DFT results

Compound, Space group, Functional, Remark, Energy relative to the composition-weighted average of NaBiS₂ and LiBiS₂ in their R3̄m forms [meV per atom]
NaLi2Bi3S6, C2/m, DFT (PBEsol), doubtful: it includes the strain energy of another functional's geometry, 7.637